1. C18H16Cl2N4Pd (space group P-1): rVV10 (remark: doubtful) harmonic mean of the directional hole effective masses 6.080 mₑ
2. AlH3 (space group R-3c), at 20 GPa: DFT (LDA) harmonic mean of the directional hole effective masses 0.570 mₑ
3. Lu2CCl2 (space group P-3m1), on the lattice of Sc2CCl2: rVV10 harmonic mean of the directional hole effective masses 0.903 mₑ, G_VRH 42.95 GPa, E_VRH 111.3 GPa, C11 208.0 GPa, C12 67.28 GPa
4. Mg2Zn3SeSTe3 (space group C2221): TASK harmonic mean of the directional hole effective masses 0.447 mₑ
5. BeMg2Zn2SeTe4 (space group Cm): DFT-r2SCAN harmonic mean of the directional hole effective masses 0.394 mₑ
6. HfSn2S6 (space group C2/m): rev-vdW-DF2 harmonic mean of the directional hole effective masses 0.555 mₑ
7. Be2BO3H (space group R-3c), -1.5% biaxial strain in the (0001) plane: DFT-PBEsol harmonic mean of the directional hole effective masses 1.422 mₑ, strain energy 5.837 meV per atom, average in-plane stress (tensile positive) -6.409 GPa
8. Hg3HfSe2Br6 (space group P21/c): DFT-r2SCAN harmonic mean of the directional hole effective masses 1.674 mₑ
9. C24H15F6O8NS8 (space group P-1): DFT (LDA) (remark: doubtful) harmonic mean of the directional hole effective masses 1.928 mₑ
10. Mg6GeO8 (space group Fm-3m): DFT-r2SCAN (remark: doubtful) harmonic mean of the directional hole effective masses 1.204 mₑ
11. LaFCl2 (space group R3m), +0.5% uniaxial strain along [1-100]: vdW-DF2 harmonic mean of the directional hole effective masses 1.171 mₑ, strain energy 0.111 meV per atom, longitudinal stress in uniaxial tension (+) or compression (−) 0.340 GPa
12. HfSnMo2O10 (space group P-1): DFT-PBEsol (remark: doubtful) harmonic mean of the directional hole effective masses 2.832 mₑ
13. BAl4As4Sb (space group I-4m2): SCAN harmonic mean of the directional hole effective masses 0.368 mₑ
14. Ga2Se2Te (space group I41md), +1% biaxial strain in the (100) plane, other dimensions held: MS-PBEl (remark: doubtful) harmonic mean of the directional hole effective masses 0.573 mₑ
15. LiY2RuO6 (space group C2/m): DFT-r2SCAN harmonic mean of the directional hole effective masses 1.836 mₑ, max. atomic spin moment ms 2.058 μ_B
16. alpha-PbO2-type tin dioxide (space group Pbcn), -1.5% biaxial strain in the (100) plane: DFT-HSE06 (remark: doubtful) harmonic mean of the directional hole effective masses 1.491 mₑ